DFT results

Cd4PbSe5 [Imm2], under uniaxial strain of -4.5% in the [001] direction by TM → conduction-band effective mass 0.61 mₑ
La3B2C2As2 [C2/m] by HSE12 → calculated band gap 0.00 eV
Ti5VTa4 [P4/mmm] by MACE-MPA-0 (machine-learned potential) → volume 17.0 Å3/atom
TaSiC2 [R3m] by r2SCAN+rVV10 → formation energy per atom 0.34 eV atom⁻¹
Al4HgSb4Te [R3m] by PET-OMAD-S (machine-learned potential) → lowest q = 0 optical phonon frequency ν_opt (minus sign if imaginary) 19.35 cm⁻¹
CdGa4Sb4S [R3m] by MACE-MPA-0 (machine-learned potential) → elastic stiffness c44 19.65 GPa, Poisson's ratio from the Hill-averaged bulk and shear moduli 0.295, polycrystalline P-wave velocity 3.885 km s⁻¹, transverse sound velocity v_t of the polycrystalline aggregate 2.096 km s⁻¹, Debye temperature from elastic constants 226.3 K
V2N [I41/amd] by hybrid DFT (HSE06) → calculated band gap 0.00 eV
Al4PtRu3 [Pmmm] by hybrid DFT (HSE06) → lowest q = 0 optical phonon frequency ν_opt (minus sign if imaginary) 98.25 cm⁻¹